Calculated properties

Al1 Au6 [R-3], under an applied pressure of 10 GPa
functional: r2SCAN meta-GGA
atomic volume: 16 Å³ per atom

Pb3 S2 Te3 Zn2 [Imm2]
functional: PBEsol+SOC
ΔH_f: -0.2 eV atom⁻¹